{"formula": "rhombohedral SRO", "sg": "R3̄c", "case": "(0001) surface plane, SrO₃ termination above Ru and, on the other side, Ru termination above SrO₃", "xc": "r2SCAN", "mean specific surface energy [J/m²]": 1.54, "mean direction-averaged surface stress (tensile positive) [N/m]": -1.4}
{"formula": "CaV2O4", "sg": "C2221", "case": "(001) surface, ending in CaO over O and, on the other side, ending in O over V", "xc": "r²SCAN+U", "mean specific surface energy [J/m²]": 1.55, "position of filled surface states above the valence band edge [eV]": 0.33, "lowest empty surface level below the bottom of the conduction band [eV]": 0.22, "mean direction-averaged surface stress (tensile positive) [N/m]": -0.4}